Simulation summary

- hafnon (HfSiO<sub>4</sub>), Pb dopant on a Si site (PbSi): HSE06 (remark: this charge state isn't settled) shortest Pb–O bond length, q = -2 2.13 angstrom, Pb dopant offset from the lattice site at q = -2 0.62 angstrom